Calculations on an O atom (bonded to Mo) of intact adsorbed MoO2Cl2 on β-Ga2O3 (010) surface without adsorbates (coverage 0.73 per nm²) with r2SCAN ΔSCF on r2SCAN+rVV10 geometries (remark: not checked against measurements; the surface is metastable, as it has a lower form; at best metastable, as a reacted form is lower; less sure, as electrons probably drifted into a level that the hole pulls down) yield an O 1s core-level shift (CLS) from the line of O bound to Mo in gas-phase MoO2Cl2 of -1.48 eV and an O 1s core-level shift minus its initial-state part, relative to O bonded to Mo in gas-phase MoO2Cl2 of -1.57 eV.

Calculations on an O atom (bonded to 1 H at 0.96 Å, 1 Si at 1.68 Å and 1 Hf at 2.24 Å; bonded to the added H; 1.6 Å into the amorphous SiO2 from the interface) at interstitial H (charge +1; 2.0 Å into the amorphous SiO2 from the interface) in a stack of non-crystalline Hf0.5Zr0.5O2 layer over a non-crystalline SiO2 underlayer with PBEsol ΔSCF on HSE06 geometries (remark: atoms' shifts narrowly missed their lab check; one small model of the interface; not converged with the cell's size) yield an O 1s core-level shift relative to the same atom in the defect-free structure of 3.39 eV and an initial-state part of the defect-induced O 1s BE shift (same atom, with vs. without the defect) of 2.55 eV.